When InGeO [Fm-3m] is calculated with r²SCAN, the calculated density is 4.57 g/cm^3, the E_coh is 3.67 eV/atom and the total DOS at the Fermi energy is 0.158 per eV per atom.
When tetragonal CoPt2 [I4_1/amd] is calculated with r²SCAN, the calculated density is 17.53 g/cm^3, the formation energy with respect to competing phases is 26 meV/atom, the E_coh is 5.49 eV/atom and the total DOS at the Fermi energy is 0.80 per eV per atom.
When triclinic Gd2TaO5 [P-1] is calculated with r²SCAN, the calculated density is 8.74 g/cm^3, the formation energy with respect to competing phases is 31 meV/atom and the E_coh is 7.27 eV/atom.
When SrRhAl [I4/mmm] is calculated with r²SCAN, the calculated density is 4.47 g/cm^3, the formation energy with respect to competing phases is 35 meV/atom, the E_coh is 4.35 eV/atom and the total DOS at the Fermi energy is 0.39 per eV per atom.
When trigonal Li6O2(O2) [P3m1] is calculated with r²SCAN, the calculated density is 2.10 g/cm^3 and the E_coh is 3.82 eV/atom.
When orthorhombic SnSi2S6 [Ibam] (spin-unpolarized) is calculated with r²SCAN+rVV10, the calculated density is 2.60 g/cm^3 and the E_coh is 4.11 eV/atom.
When orthorhombic Ni5PdO8 [Pmmm] is calculated with r²SCAN, the calculated density is 6.17 g/cm^3, the formation energy with respect to competing phases is 43 meV/atom and the E_coh is 4.57 eV/atom.
We ran r²SCAN on orthorhombic Fe5Pd6Pt7 [Pmm2] and found that its calculated density is 14.60 g/cm^3, its E_coh is 5.11 eV/atom and its total DOS at the Fermi energy is 0.657 per eV per atom.
When trigonal HgIn2Te2 [P-3m1] is calculated with r²SCAN+rVV10, the calculated density is 6.19 g/cm^3, the formation energy with respect to competing phases is 103 meV/atom and the E_coh is 2.46 eV/atom.
When Bi2CrS4 [Pm] is calculated with r²SCAN+rVV10, the calculated density is 6.42 g/cm^3, the formation energy with respect to competing phases is 88 meV/atom, the E_coh is 3.59 eV/atom and the total DOS at the Fermi energy is 0.14 per eV per atom.
When monoclinic CaMgCoSnS4 [P2_1/m] is calculated with r²SCAN, the calculated density is 3.53 g/cm^3, the formation energy with respect to competing phases is 91 meV/atom and the E_coh is 4.14 eV/atom.
We ran r²SCAN+U on hexagonal Fe2MoO6 [P6_3/mmc] and found that its calculated density is 4.07 g/cm^3 and its formation energy with respect to competing phases is 125 meV/atom.
When orthorhombic GdSc3O6 [P2_12_12_1] is calculated with r²SCAN, the calculated density is 5.25 g/cm^3, the formation energy with respect to competing phases is 33 meV/atom and the E_coh is 7.11 eV/atom.
We ran r²SCAN on monoclinic VCrGe2 [P2_1/m] and found that its calculated density is 6.63 g/cm^3, its formation energy with respect to competing phases is 112 meV/atom, its E_coh is 4.04 eV/atom and its total DOS at the Fermi energy is 0.27 per eV per atom.
We ran r²SCAN on Mn2Ni3Ga [Cmmm] and found that its calculated density is 8.07 g/cm^3, its formation energy with respect to competing phases is 31 meV/atom, its E_coh is 4.20 eV/atom and its total DOS at the Fermi energy is 0.34 per eV per atom.
We ran r²SCAN+rVV10 on α-manganese selenide and found that its calculated density is 5.66 g/cm^3 and its E_coh is 3.98 eV/atom. Experiment gives MnSe (Fm-3m) a density of 5.55 g/cm³ (288 K) and a cohesive energy of 680 kJ/mol (heats of formation).
When RuSnSi2As5 [P-1] is calculated with r²SCAN+rVV10, the calculated density is 5.42 g/cm^3, the formation energy with respect to competing phases is 175 meV/atom and the E_coh is 3.96 eV/atom.
We ran r²SCAN+rVV10 on tetragonal Ag3GaSnO5 [I4mm] and found that its calculated density is 7.26 g/cm^3, its formation energy with respect to competing phases is 300 meV/atom, its E_coh is 3.95 eV/atom and its total DOS at the Fermi energy is 0.08 per eV per atom.
We ran r²SCAN on Ta2ON2 [Pnma] and found that its calculated density is 11.08 g/cm^3, its formation energy with respect to competing phases is 62 meV/atom and its E_coh is 7.46 eV/atom.
We ran r²SCAN on hexagonal InN (indium nitride) [P6_3/mmc] and found that its calculated density is 7.23 g/cm^3 and its E_coh is 3.58 eV/atom. As measured, InN (P63mc) has a density of 6.81 g/cm³ (298 K). As measured, InN (wurtzite, P63mc) has a cohesive energy of 3.98 eV per atom.
We ran r²SCAN on Sr3SnOS4 [Pca21] and found that its calculated density is 3.99 g/cm^3, its formation energy with respect to competing phases is 16 meV/atom and its E_coh is 4.62 eV/atom.
We ran r²SCAN+rVV10 on monoclinic Cd2Ga3P3Se2 [P2_1] and found that its calculated density is 4.94 g/cm^3, its formation energy with respect to competing phases is 56 meV/atom and its E_coh is 3.32 eV/atom.
When monoclinic LaScHfO5 [Cc] is calculated with r²SCAN, the calculated density is 6.70 g/cm^3, the formation energy with respect to competing phases is 249 meV/atom and the E_coh is 7.17 eV/atom.
When monoclinic CoWO3(BO3) [C2/m] is calculated with r²SCAN+U, the calculated density is 4.88 g/cm^3 and the formation energy with respect to competing phases is 169 meV/atom.
When orthorhombic Ba10Ni5O17 [Immm] is calculated with r²SCAN, the calculated density is 6.28 g/cm^3, the formation energy with respect to competing phases is 30 meV/atom, the E_coh is 5.09 eV/atom and the total DOS at the Fermi energy is 0.06 per eV per atom.
We ran r²SCAN+rVV10 on triclinic MoSbS4 [P1] and found that its calculated density is 4.12 g/cm^3, its formation energy with respect to competing phases is 55 meV/atom and its E_coh is 4.09 eV/atom.
When triclinic Mn2GeSe5 [P-1] is calculated with r²SCAN+rVV10, the calculated density is 5.37 g/cm^3, the formation energy with respect to competing phases is 61 meV/atom, the E_coh is 3.60 eV/atom and the total DOS at the Fermi energy is 0.37 per eV per atom.
We ran r²SCAN+U+rVV10 on orthorhombic NaFeO(SeO3) [Pbca] and found that its calculated density is 4.14 g/cm^3.
We ran r²SCAN+rVV10 on Ag4ZnS3 [P1] and found that its calculated density is 6.51 g/cm^3, its formation energy with respect to competing phases is 68 meV/atom and its E_coh is 3.21 eV/atom.
We ran r²SCAN on Mg2SiO4 [Cmc21] and found that its calculated density is 3.85 g/cm^3, its formation energy with respect to competing phases is 208 meV/atom and its E_coh is 5.65 eV/atom. In the lab, Mg2SiO4 (forsterite, Pnma) shows a density of 3.27 g/cm³ (single crystal, synthetic, grown from boric acid flux).
We ran r²SCAN on tetragonal ZrMnAu2 [P4/nmm] and found that its calculated density is 12.40 g/cm^3, its formation energy with respect to competing phases is 75 meV/atom, its E_coh is 4.40 eV/atom and its total DOS at the Fermi energy is 0.69 per eV per atom.
When GdSc4Fe5 [P4/m] is calculated with r²SCAN, the calculated density is 5.71 g/cm^3, the formation energy with respect to competing phases is 215 meV/atom, the E_coh is 4.25 eV/atom and the total DOS at the Fermi energy is 0.98 per eV per atom.